- methylated amorphous SiO2 (a model of SiOCH), with 2.8 Si-CH3 and 1.4 OH per nm², SnCl4 adsorbed, 1.45 nm² cell: HSE06-D3(BJ)//r2SCAN+rVV10 (remark: not checked against measurements; one patch of a glass that a learned potential made; the slab may have a lower form) molecular adsorption energy (negative if bound) -0.67 eV
- amorphous In-Ga-Zn oxide (In:Ga:Zn = 4:2:3), O atom (bonded to 2 In and 1 Ga; 3.53 Å from the defect) at an O vacancy holding two H (charge 0; as two H on metals; the missing O was bonded to 3 In and 1 Zn; nearest metals Zn at 2.1 Å, In at 2.2 Å, In at 2.3 Å, In at 2.5 Å and Zn at 3.1 Å): LAK on r2SCAN geometries (remark: such values missed their lab check; a learned potential made the glass) quadrupole coupling C_Q of ¹⁷O 4.81 MHz
- cleavage of free PO2H⁺ into P(O)H and O with the charge retained on the O fragment: ωB97M-V//ωB97X-D3(BJ) (remark: not checked against measurements) dissociation energy at 0 K 7.20 eV
- amorphous InGaZnO_x (In/Ga/Zn molar ratio 5/1/3), In atom (bonded to 6 O; 3.65 Å from the defect) at interstitial H (charge +1; as a hydroxyl; nearest metals Zn at 2.4 Å, In at 2.7 Å, Ga at 2.8 Å, In at 2.8 Å and Zn at 3.0 Å): r2SCAN (remark: not checked against measurements; a learned potential made the glass; without the cell's charged background, about 0.2 eV higher per unit of positive charge; with the core hole its sign may differ) initial-state In 1s binding-energy shift (relative to its element's mean in the defect-free film) -0.35 eV, initial-state In 1s binding-energy shift (relative to the same atom without the defect) 0.20 eV